Simulation summary

FePtTe3 in Pc, No. 7, element: Fe | r²SCAN, contact part | contact contribution to the magnetic hyperfine field at the Fe site 10.1 T